Computed values

| crystal | space group | system | theory | result | expt. |
|---|---|---|---|---|---|
| HfSnPtSe6 | R3 | +2.4% biaxial strain in the (0001) plane | PET-OMat-S+D3(BJ) (machine-learned potential) | energy relative to the unstrained cell 8.735 meV/atom; mean in-plane stress, positive in tension 2.370 GPa | - |
| cubic perovskite magnesium metastannate | - | - | GLLB-SC | computed band gap 3.93 eV | MgSnO3 (phase not stated): optical gap 3.38 eV (film, direct allowed, spray-deposited from 1:1 Mg:Sn solution, annealed at 500 C, Tauc plot) |
| monoclinic MoO2I2 | C2/c | P = 4 GPa | r²SCAN+rVV10 | density of states within about 0.2 eV of the Fermi level 0.124 states/eV per atom | - |
| monoclinic GdSnO | C2/m | - | GGA-PBEsol | volume 20.6 Å³ per atom | - |
| Hf2VTiN4 | Pmm2 | - | HSE | net magnetic moment 0.22 μB per atom | - |
| metacinnabar (mercury sulfide) | - | (001) biaxial strain, ε∥ = +3%, ε⊥ = 0 | optPBE-vdW | lowest optical phonon at the zone centre (negative if imaginary) 122.3 cm⁻¹ | - |
| KNaHgF6 | P312 | - | HSE | volume 18.4 Å³ per atom | - |
| rhombohedral Ta5Mo2 | R-3m | - | PET-OMAD-S (machine-learned potential) | shear modulus (Hill average) 49.78 GPa; Young's modulus (Hill average) 137.7 GPa; elastic constant C11 255.6 GPa; elastic constant C12 167.2 GPa; elastic constant C13 163.3 GPa; elastic constant C33 269.3 GPa | - |